{"compound": "Co (cobalt metal)", "space_group": "P63/mmc", "system": "(0001) cleavage through a layer of substitutional P on Co sites, phosphorus sheet concentration 4.78/nm², equivalent to 1 in every 4 primitive planar cells, neutral supercell, split at an interlayer distance of 1.98 Å", "method": "PBEsol", "remark": "not checked against measurements", "change in the rigid work of separation per P atom (from the pure crystal's) [eV]": -0.99, "peak traction (in rigid separation) [GPa]": 32.2, "relative change in the peak traction (from the pure crystal's) [%]": -11.3}